Compound  Space group  Theory  Result
trigonal CaZn2P2  P-3m1, no. 164  HSE  computed direct band gap 1.94 eV
KFe2O3  Cm  r2SCAN+U  computed direct band gap 0.30 eV
monoclinic Tl4Ca3O9  C2/m, no. 12  r²SCAN  computed direct band gap 1.28 eV
trigonal Th3Se2S4  P3m1, no. 156  HSE  computed direct band gap 3.45 eV
rhombohedral TlNi3CoO8  R-3m, no. 166  HSE  computed direct band gap 2.41 eV
tetragonal Sr2HgWO6  I4/m, no. 87  HSE  computed direct band gap 3.29 eV
orthorhombic KAlPoTe  I2_12_12_1, no. 24  HSEsol  computed direct band gap 2.30 eV; crystallographic density D_x 4.55 g cm⁻³
rhombohedral Bi2B2O3Te3  R32, no. 155  HSE  computed direct band gap 1.69 eV
orthorhombic Mn2SeS  Pmc2_1, no. 26  HSE  computed direct band gap 3.63 eV
tetragonal Cs2PdI2Cl4  I4/mmm, no. 139  HSE  computed direct band gap 1.70 eV
GeCl2  Pnma  HSE  computed direct band gap 3.92 eV
rhombohedral Rb2Cu3O4  R-3m, no. 166  r²SCAN  computed direct band gap 1.92 eV